compound, space group, functional, result
O5 Sb2 Sr2, "Pnma, #62", DFT-r2SCAN, G-modulus 27.6 GPa; elastic modulus 69.7 GPa; Poisson's ratio 0.26; density ρ 5.02 g/cm3; K 44.4 GPa; universal elastic anisotropy (A_U) 0.86
Y2RuGa4Ge2, I4/mmm, DFT-r2SCAN, unscreened free-electron (Drude) plasma energy 3.73 eV; minimum unscreened ħω_p over polarizations 3.11 eV; lowest plasmon excitation energy 14.91 eV; solar-weighted absorptance of an optically thick sample 48 %; VLT (10 nm film) 27 %; bandwidth of hyperbolic dispersion 0.00 eV
Cs2 F4 O1 Te1, "Cmcm, #63", DFT-r2SCAN, G-modulus 9.8 GPa; elastic modulus 25.6 GPa; Poisson's ratio 0.30; density ρ 4.60 g/cm3; K 19.6 GPa; universal elastic anisotropy (A_U) 1.4
Ag1 F6 Fe1 K2, "R-3, #148", DFT-HSE06, max abs(m) in Fe atomic spheres 4.11 μB